First-principles data

According to SCAN, a neutral Ge vacancy (site 2 of 3) in Sn3Ge3N8 (Pm) (28-atom cell, from the pure elements) (remark: doubtful: it includes the strain energy of another functional's geometry) has a defect formation energy of 7.7 eV.
According to DFT-LDA, an atomically thin sheet of NbNBr (P3m1, #156) (1 layer) has a density of states within about 0.2 eV of the Fermi level of 1.323 states/eV per atom.
At the r2SCAN meta-GGA level, Mo incorporated on the Ti sublattice in Hf2TiC3 (P2/m, #10) (1 in 4) shows a density of states within about 0.4 eV of the Fermi level of 0.210 states/eV per atom.
At the DFT (PBEsol) level, Ga incorporated on the Ge sublattice (site 2 of 3) in ordered Ge1.5Si1.5N4 (Pm, #6) (1 in 6) shows a lattice constant a of 7.848 Å, a lattice constant b of 2.998 Å, a lattice constant c of 7.907 Å, a mean distance from the doped site to its 4 nearest neighbours of 1.852 Å and a change in volume per atom of 0.887 %.